{"compound": "Ti₂InC MAX phase", "method": "LDA (VWN)", "average DOS within approximately ±0.2 eV of the Fermi level [states/eV per atom]": 0.308}